GGA-PBE run on FeMnOS [Pm, monoclinic] finished: mean atomic volume = 14 Å^3/atom
GGA-PBE run on I2MgO6 [P21, monoclinic], shear strain of +4.5% between the [010] and [001] directions (remark: doubtful: the k-points may have missed a band edge, or a crossing of bands) finished: effective mass of electrons = 2.40 m₀
GGA-PBEsol run on W3TaGeSi7 [Imm2] finished: mean atomic volume = 14 Å^3/atom
r2SCAN meta-GGA run on Ge3Mo5 [I4/mcm, tetragonal], +1.6% biaxial strain parallel to (001), zero out-of-plane strain finished: D(E) averaged from about 0.4 eV below to about 0.4 eV above E_F = 0.619 states/eV per atom, energy relative to the unstrained structure = 12.93 meV/atom, average in-plane normal stress (+ tensile, − compressive) = 8.242 GPa